DFT results

Calculations on BaSrAl8 [P4/mmm, no. 123] (1 + 1 superlattice) with LDA yield a N(E) within ~0.4 eV of EF of 0.281 states/eV per atom.
With PBEsol, we obtain for Hf4CN3 [C2/m, no. 12] a formation energy from the elements of -1.76 eV per atom.
Calculations on AlInGa4P6 [P3m1, no. 156] (2 + 2 superlattice) with PBEsol yield a formation energy from the elements of -0.38 eV per atom.
Calculations on CoPt2Cu3 [P3m1] with EAM (force field) yield a bulk modulus of 155 GPa.
With PBEsol, we obtain for HfTi [P-6m2, no. 187] (3 + 3 superlattice) an average volume per atom of 19.2 Å3/atom.
Calculations on a two-dimensional structure of MoTe2 (two layers, turned 180°, Te over a hollow) with HSE06 yield an ionization potential (IP) of 5.22 eV.
With r2SCAN+rVV10, we obtain for a two-dimensional structure of FeBr2 (two layers, parallel, Br over Fe) a vacuum work function of 5.26 eV.
Calculations on Pd2SnGe [Pmn21, no. 31] with PET-OMat-S (machine-learned potential) yield a formation energy from the elements of -0.48 eV per atom.
Calculations on Li2NbBiO6 [R-3, no. 148] (1 + 1 superlattice) with PBE yield a CBM effective mass of 0.74 mₑ.
Calculations on SiGe [Pmma] (4 + 4 superlattice) with Tersoff (force field) yield a bulk modulus of 86 GPa.
Calculations on SrMg2N2 [P-3m1, no. 164] with HSE06@PBE yield a calculated band gap Eg of 2.78 eV.
With SevenNet-l3i5 (machine-learned potential), we obtain for Ru2SiP [Pmc21, no. 26] a formation energy from the elements of -0.60 eV per atom.
With GW (G0W0@PBE), we obtain for LiNbO3-type LiTaO3 a calculated band gap Eg of 5.41 eV. In experiments on it, the band gap is 4.8 eV.
Calculations on CoZnOSe [P3m1] with PBEsol yield a formation energy from the elements of -0.40 eV per atom.
Calculations on Mn2Fe2Pt2CoNi [Pc] (2 + 2 superlattice) with PBEsol (remark: doubtful: the average over energy may be far from the value at the Fermi level itself, and can even change the other way) yield a N(E) within ~0.4 eV of EF of 1.152 states/eV per atom.
Calculations on Mg2CdZnSe2S2 [Cm, no. 8] (4 + 4 superlattice) with MACE-MPA-0+D3(BJ) (machine-learned potential) yield an average volume per atom of 19.0 Å3/atom.
Calculations on AgCu2Sn [P3m1, no. 156] with PBE+D3(BJ)+SOC (remark: doubtful: it includes the strain energy of another functional's geometry) yield a formation energy from the elements of 0.23 eV per atom.
Calculations on AlGaNAs [P3m1, no. 156] with PBE yield an average volume per atom of 16.6 Å3/atom.
With RPBE, we obtain for ZrTi2VGe4 [Pmmm, no. 47] an average volume per atom of 17.0 Å3/atom.
With PBE, we obtain for PdAuCu2Sn4 [P2/m, no. 10] (1 + 1 superlattice) a formation energy from the elements of -0.17 eV per atom.
Calculations on ScGaInN3 [Pm, no. 6] (1 + 1 superlattice) with PBEsol yield an average volume per atom of 13.7 Å3/atom.
With SCAN, we obtain for BaPbHf2O6 [P4/mmm, no. 123] (remark: doubtful) an orientationally averaged effective hole mass (harmonic average) of 1.547 mₑ.
With r²SCAN, we obtain for LaBiTe2F2 [P3m1, no. 156] (1 + 1 superlattice) a CBM effective mass of 0.29 mₑ.
Calculations on Hg2MgZnSe2Te2 [Pmm2, no. 25] (2 + 2 superlattice) with PBE+D3(BJ) (remark: doubtful: it includes the strain energy of another functional's geometry) yield a formation energy from the elements of -0.40 eV per atom.
Calculations on Hf2CN [C2/m, no. 12] with PET-MAD-S 1.6 (machine-learned potential) yield a formation energy from the elements of -1.59 eV per atom.
With PBEsol, we obtain for a two-dimensional structure of HfTe2 (two layers, parallel, Te over Te) a vacuum work function of 4.74 eV.
With LDA+U, we obtain for a sheet of CoO2 (two layers, turned 180°, O over O) a maximum site-projected spin moment of 1.077 μB.
Calculations on TaVNb2C2N2 [Pm] (2 + 2 superlattice) with MACE-MPA-0 (machine-learned potential) yield a formation energy from the elements of -0.59 eV per atom.
With PBE+D3(BJ), we obtain for a two-dimensional structure of CdCl2 (two layers, parallel, Cl over Cd) a unit cell dimension a of 3.847 Å, a mean nearest-neighbour distance of 2.656 Å, a height difference Δz between the highest and lowest atoms of 8.834 Å and a center-to-center interlayer distance of 5.915 Å.
Calculations on MoWN2 [P-6m2, no. 187] (4 + 4 superlattice) with PBE yield a N(E) within ~0.4 eV of EF of 0.460 states/eV per atom.
Calculations on Y2TaNbO8 [P1, no. 1] (1 + 1 superlattice) with PBE yield a CBM effective mass of 1.80 mₑ.
With rev-vdW-DF2, we obtain for a sheet of CdSiSeTe2 (two layers, parallel, Te over Si) (remark: doubtful) a N(E) within ~0.2 eV of EF of 0.384 states/eV per atom.